Simulation summary

r2SCAN+rVV10 run on CsRb2I6Br (C2/m) finished: mean atomic volume = 44.3 A^3/atom
G0W0 with the Bethe-Salpeter equation (from r2SCAN) run on CsBeVO₄ (F-43m) finished: energy of the lowest-lying direct excitonic state at the G₀W₀+BSE level = 3.93 eV, calculated excitonic binding energy entering the optical bandgap = 2.18 eV
r²SCAN run on RbBF₄ (F-43m) finished: calculated band gap = 8.06 eV
DD-r2SCANH run on LiCa₂SiN₃ (C2/m) finished: DD-r²SCANH direct–fundamental gap difference Eg,dir − Eg = 0.27 eV
GGA-PBEsol run on RhZr₂N₂ (I4/mmm) finished: mean atomic volume = 12.4 A^3/atom
r²SCAN run on LaMo₂P₂ (I4/mmm) finished: crystal density = 6.85 g/cm³, E_coh = 5.22 eV/atom, Fermi-level density of states = 0.812 per eV per atom
GLLB-SC run on BaHSI (R3m) finished: calculated difference between the direct and fundamental band gaps (GLLB-SC) = 0.00 eV
r²SCAN run on BaNi2Ge2 (Pnma) finished: mean atomic volume = 20.5 A^3/atom
r²SCAN run on Rb₂PbGeBr₆ (Pc) finished: mean atomic volume = 35.5 A^3/atom
r²SCAN run on ThVN₃ (R3c) (remark: without LO-TO splitting) finished: highest-frequency Γ mode without LO–TO splitting = 880 1/cm
Boltzmann transport at a constant relaxation time (r2SCAN's bands fitted to HSE06's, with spin-orbit coupling) run on NaLi3H4 (Cmmm), temperature: 600, bands: hse06, doping: 20 finished: constant-relaxation-time thermoelectric power for 10²⁰ electrons/cm³ at 600 K = -209 uV/K, electron conductivity effective mass m*c (n = 10²⁰ cm⁻³, T = 600 K) = 0.50 m0, Fermi surface complexity factor at 600 K for an electron concentration of 10²⁰ cm⁻³ = 3.3, (S²σ)_max for electron doping (CRTA, τ = 10 fs, T = 600 K) = 33.7 μW/(cm K²), (S²σ)_max for electron doping along the highest-PF axis (CRTA, τ = 10 fs, T = 600 K) = 34.5 μW/(cm K²), n-type PF_best/PF_worst at 600 K and the optimal doping for the best axis = 1.1
r²SCAN run on Ca₂Nb₂O₇ (Cc) finished: static relative permittivity = 118.1; vs measured: Ca2Nb2O7 (monoclinic, P21): static permittivity 45 (constant strain, 33 component)
r2SCAN+rVV10 run on Pb₂(HF₂)(PF₆)F₂ (P-1) finished: net magnetic moment μ = 0.00 μB per atom
r²SCAN run on La₆PbBi (Fm-3m) finished: crystal density = 7.94 g/cm³, E_coh = 4.14 eV/atom, Fermi-level density of states = 1.31 per eV per atom
r²SCAN run on Na3BO3 (P21/c) finished: crystal density = 2.56 g/cm³, E_coh = 4.70 eV/atom
r²SCAN run on RbP (P2₁2₁2₁) finished: calculated band gap = 1.26 eV